Simulation summary

| crystal | space group | system | theory | remark | DOS near E_F (about ±0.4 eV) [states/eV per atom] |
|---|---|---|---|---|---|
| triclinic Pd₄Zr₂HfAs₄ | P1, triclinic | neutral As antisite on the Zr site (15-fold site), supercell of 33 atoms | HSE06 | - | 0.164 |
| ZnIn2 | Fm-3m | Hg substituting for In, 1 in 16 | vdW-DF-cx | doubtful | 0.347 |
| hexagonal GaNiLa | P6₃/mmc, hexagonal | - | HSE06 | - | 0.751 |
| tetragonal CuLa₃N₃ | P4/mmm, tetragonal | neutral H interstitial, supercell of 28 atoms | PBEsol | - | 0.200 |
| tetragonal Sn₄In₃ | I4/mmm, tetragonal | - | MS0 | - | 0.481 |
| MgRhPdZn | F-43m | Cd substituting for Mg, 1 in 8 | HSE06 | - | 0.206 |
| rhombohedral FeMnBr₄ | R3̄m, rhombohedral | Cl dopant on a Br site (next to 3 Mn), substituted fraction x = 1/16 | r²SCAN | doubtful: the cells may be in different spin or electronic states, so their differences needn't come from the stated change | 0.243 |
| trigonal Al₃InN₂P₂ | P3m1, trigonal | Si dopant on an Al site (site 2 of 3), substituted fraction x = 1/12 | LAK | - | 0.119 |